Calculated properties

| formula | system | method | remark | ¹⁷O NMR quadrupolar coupling parameter C_Q [MHz] |
|---|---|---|---|---|
| amorphous InGaZnO4 | O atom (bonded to 3 In and 1 Ga; 3.61 Å from the defect) at interstitial H (charge -1; as H on metal; nearest metals Zn at 1.6 Å, Zn at 1.8 Å, In at 2.7 Å, In at 2.7 Å and Zn at 3.2 Å) | HSE06 on r2SCAN geometries | such values missed their lab check; a learned potential made the glass; usually not the lowest form at this charge; includes a lasting rearrangement of the glass | -1.35 |